compound; space group; system; functional; result
Ti2Mo4CoAl; R-3m; (10-10) surface; r²SCAN; vacuum work function 3.9 eV
hexagonal NbCo₆Sn₃; P6₃/m, No. 176; -; r²SCAN; "ρ 8.39 g/cc; ΔE vs. competing phases 250 meV atom⁻¹; cohesive energy (E_coh) 4.30 eV atom⁻¹; density of states at the Fermi level 0.57 per eV per atom"
ScS2; P-1; -; r²SCAN; compression modulus 61 GPa
triclinic K₂ZrO₂(O₂); P1̄, No. 2; -; an optimally tuned hybrid (PBE-based); "tuned fraction of short-range exact exchange 36.9 %; spread Ω of the Wannier function used in the optimal tuning 1.55 Å²"